Mo2Sr5N7 (space group P-1), H interstitial defect by HSE06 => (+1/-1) CTL above the VBM 1.02 eV, (+1/-1) CTL below the CBM 1.07 eV
GaAgTeSe (space group Cc), H interstitial defect by HSE06 => (+1/-1) CTL above the VBM 0.95 eV, (+1/-1) CTL below the CBM 0.34 eV
Mg2K2AsP (space group P4mm), Ba replacing K, 1b (0.5, 0.5, 0.28) by r2SCAN+rVV10 with HSE06 band edges => (+1/0) CTL above the VBM 2.24 eV, (+1/0) CTL below the CBM 0.03 eV
monoclinic HfO2, W replacing Hf by HSE06 (remark: some electrons of W_Hf(-3) may be the host's own) => (-1/-3) CTL above the VBM 5.53 eV, (-1/-3) CTL below the CBM 0.15 eV
AgZnInTe3 (space group Cm), F on Te's site, site 2a at 0.49 0 0.25 by r2SCAN+rVV10 with HSE06 band edges => (+1/-1) CTL above the VBM 0.52 eV, (+1/-1) CTL below the CBM 0.50 eV
GaInAg2S4 (space group I-4), Mg replacing Ga by r2SCAN with HSE06 band edges => (0/-1) CTL above the VBM 0.10 eV, (0/-1) CTL below the CBM 1.73 eV
Sr3AlSb3 (space group Cmce), Li on Sr's site, site 8f at 0 0.19 0.15 by HSE06 => (0/-1) CTL above the VBM 0.03 eV, (0/-1) CTL below the CBM 1.00 eV
Ga7ScN8 (space group Cm), N vacancy, site at 0.76 0 0.65, multiplicity 2, Wyckoff letter a by HSE06 (remark: further charges may be stable) => (+3/+2) CTL above the VBM 0.50 eV, (+3/+2) CTL below the CBM 2.89 eV, (+2/+1) CTL above the VBM 0.75 eV, (+2/+1) CTL below the CBM 2.64 eV, (+1/0) CTL above the VBM 2.97 eV, (+1/0) CTL below the CBM 0.41 eV
HfLi2O3 (space group C2/c), Li self-interstitial by DD-RSH-CAM (remark: further charges may be stable) => (+1/0) CTL above the VBM 7.17 eV, (+1/0) CTL below the CBM 0.50 eV
HgZnS2 (space group P-4m2), Ni on Zn's site by r2SCAN with HSE06 band edges (remark: further charges may be stable) => (+1/0) CTL above the VBM 0.33 eV, (+1/0) CTL below the CBM 1.21 eV
ZrHf3O8 (space group P1), Nb replacing Hf, site at 0 0.5 0.44, multiplicity 1, Wyckoff letter a by DD-RSH-CAM => (+1/0) CTL above the VBM 4.06 eV, (+1/0) CTL below the CBM 2.72 eV, (0/-1) CTL above the VBM 4.70 eV, (0/-1) CTL below the CBM 2.08 eV
Ga2Al2As2O9 (space group Pbam), V on As's site by HSE06 => (+2/+1) CTL above the VBM 0.15 eV, (+2/+1) CTL below the CBM 4.85 eV, (+1/0) CTL above the VBM 1.40 eV, (+1/0) CTL below the CBM 3.60 eV, (0/-1) CTL above the VBM 4.15 eV, (0/-1) CTL below the CBM 0.85 eV
GaZn2PN4 (space group I-4), Zn vacancy, crystallographic site 2c, frac. coords. [0, 0.5, 0.25] by r2SCAN with HSE06 band edges (remark: further charges may be stable) => (-1/-2) CTL above the VBM 1.43 eV, (-1/-2) CTL below the CBM 2.45 eV
Mg5Se4S (space group Immm), Se vacancy, 4j, frac. coords. 0.5 0 0.3 by r2SCAN with HSE06 band edges (remark: further charges may be stable) => (+2/+1) CTL above the VBM 2.00 eV, (+2/+1) CTL below the CBM 0.69 eV, (+1/0) CTL above the VBM 2.22 eV, (+1/0) CTL below the CBM 0.48 eV
Rb3GePSe7 (space group P-1), Ge vacancy by HSE06 => (0/-2) CTL above the VBM 1.62 eV, (0/-2) CTL below the CBM 0.88 eV
zinc-blende GaAs (space group F-43m), complex of Si replacing Ga and a Ga vacancy by r2SCAN => (0/-1) CTL above the VBM 0.10 eV, (-1/-2) CTL above the VBM 0.35 eV